Calculated properties

r2SCAN meta-GGA run on double perovskite TaAlCa2O6 finished: average volume per atom = 11.1 Å³ per atom